{"compound": "rhombohedral MgY2HfO6", "space_group": "R-3, No. 148", "method": "r2SCAN", "mean electron effective mass [m_e]": 0.71}
{"compound": "Fr2CsAuF6", "space_group": "Fm-3m", "method": "PBEsol", "volume [Å³/atom]": 22.7}
{"compound": "AgCuZnSiSe4", "space_group": "I-4", "system": "+1% biaxial strain in the (100) plane", "method": "LDA", "remark": "without LO-TO splitting", "highest zone-center phonon frequency [cm-1]": 397}
{"compound": "orthorhombic BaAgZn2Ga", "space_group": "Imm2, No. 44", "method": "PBEsol", "lowest optical phonon at the zone centre (negative if imaginary) [cm⁻¹]": 36.31}
{"compound": "trigonal ZrMoSe3Te", "space_group": "P3m1, No. 156", "system": "+1% biaxial strain in (0001), no Poisson relaxation", "method": "HSE06", "theoretical band gap [eV]": 0.00}
{"compound": "orthorhombic Nb5Ag", "space_group": "Cmmm, No. 65", "system": "uniaxial strain ∥ [100]: -3%", "method": "HSE06", "lowest optical phonon at the zone centre (negative if imaginary) [cm⁻¹]": 102.4}
{"compound": "tetragonal SrPd2Au4", "space_group": "I4/mmm, No. 139", "method": "LDA", "theoretical band gap [eV]": 0.00}
{"compound": "monoclinic Mg6S5Se", "space_group": "C2/m, No. 12", "method": "HSE06", "theoretical smallest direct gap [eV]": 3.623}
{"compound": "trigonal Ag2HfCl6", "space_group": "P-31m, No. 162", "method": "LDA", "remark": "doubtful", "mean electron effective mass [m_e]": 1.28}
{"compound": "monoclinic AuGeAs2", "space_group": "C2/m, No. 12", "method": "PET-OMat-S (machine-learned potential)", "lowest optical phonon at the zone centre (negative if imaginary) [cm⁻¹]": 23.58}
{"compound": "SrZnPd2Ga", "space_group": "I-4m2", "method": "PET-OMAD-S (machine-learned potential)", "remark": "without LO-TO splitting", "highest zone-center phonon frequency [cm-1]": 194}
{"compound": "orthorhombic Y2S2Te", "space_group": "Immm, No. 71", "method": "r2SCAN", "formation energy [eV/atom]": -2.19}